DFT results

orthorhombic W3MoS8 (Imm2, orthorhombic), -0.8% biaxial strain in the (010) plane by GFN1-xTB (tight binding) (remark: doubtful) → m_e* 1.30 m₀
Cu3Au3Sn2 (P-6m2), -0.8% biaxial strain in the (10-10) plane by MACE-MPA-0 (machine-learned potential) → volume 17.5 Å3/atom
cubic Au2Bi (Fd-3m, cubic) by DFT-PBE → density of states within about 0.2 eV of the Fermi energy 0.231 states/eV per atom
monoclinic Si7C6Ge (Cm, monoclinic), at 8 GPa by GFN1-xTB (tight binding) → density of states within about 0.4 eV of the Fermi energy 0.141 states/eV per atom
monoclinic MnMoSi2 (P2_1, monoclinic) by DFT-PBE → magnetic moment 0.42 μB/atom
A-gadolinium(III) oxide, -4.5% uniaxial strain along [1-100], other dimensions held by HSE06+D3(BJ) → highest spin moment of any atom 6.822 Bohr magnetons
rhombohedral ZnMnSeTe (R-3m, rhombohedral), no spin by DFT-r2SCAN → density of states within about 0.4 eV of the Fermi energy 1.134 states/eV per atom
Hf2ZrCN2 (I4/mmm) by DFT-r2SCAN → density of states within about 0.2 eV of the Fermi energy 0.233 states/eV per atom
defect chalcopyrite cadmium gallium telluride, +2% biaxial strain in the (100) plane by PET-OMAD-S+D3(BJ) (machine-learned potential) → elastic strain energy 3.829 meV atom⁻¹, avg. in-plane stress (+ = tension) 0.997 GPa
ZrTi3O8 (C222) by GFN1-xTB (tight binding) → volume 10.8 Å3/atom
monoclinic MgCd2ZnTe4 (Cm, monoclinic), +1.5% shear strain between [100] and [010] by DFT-PBEsol → direction-averaged hole mass m_h (harmonic mean) 0.225 m₀, elastic strain energy 0.268 meV atom⁻¹, shearing stress (τ) 0.170 GPa
MgAg2SiTe4 (Ama2) by DFT-PBEsol → volumetric mass density 5.290 g/cc, ⟨d_NN⟩ 2.633 Å, a-axis lattice constant 9.384 Å, cell length b 8.759 Å, lattice parameter c 11.89 Å
CdSnSe2 (P-6m2) by DFT (LDA) (remark: without LO-TO splitting) → highest Γ-point phonon frequency 169 cm⁻¹
monoclinic Au3CuSn4 (C2/m, monoclinic), +2% biaxial strain in the (001) plane by DFT-PBEsol → density of states within about 0.2 eV of the Fermi energy 0.337 states/eV per atom, elastic strain energy 5.981 meV atom⁻¹, avg. in-plane stress (+ = tension) 2.238 GPa
monoclinic Ag2CuSn (Pm, monoclinic) by DFT-PBE → density of states within about 0.2 eV of the Fermi energy 0.293 states/eV per atom
cubic CuTi (Pm-3m, cubic), on the lattice of CuZr by RPBE (remark: doubtful) → density of states within about 0.2 eV of the Fermi energy 0.867 states/eV per atom, spin polarization near E_F 6.08 %